Calculated properties

[harmonic transition-state theory on rev-vdW-DF2] the reaction Ir(chd)* → Ir* + chd* on Ir(211), chd: 1,3-cyclohexadiene (remark: this method missed its lab check on barriers; the barrier may be too low, as DFT didn't follow the whole path; the barrier may be far too high, as the path may not begin at the reactant's lowest pose; the saddle is mainly another motion than the bond's breaking): log10(k1/s⁻¹), forward step, T = 200 °C = 2.0, log10(k1/s⁻¹), forward step, T = 300 °C = 3.9, log10(k1/s⁻¹), forward step, T = 400 °C = 5.2, log₁₀(k_−1/s⁻¹), reverse step, per site with θ = 1 for each reacting adsorbate, T = 300 °C = 3.2
[harmonic transition-state theory on RPBE//rev-vdW-DF2] CH3CH2OH* → CH3CH2O* + H* on EtCp-precovered Rh(111) (1.9 EtCp/nm²), 1.57 nm² cell (remark: the reactant is unbound in this method, so this means little): log10(k1/s⁻¹), forward step, T = 200 °C = 4.0, log10(k1/s⁻¹), forward step, T = 300 °C = 5.4, log10(k1/s⁻¹), forward step, T = 400 °C = 6.4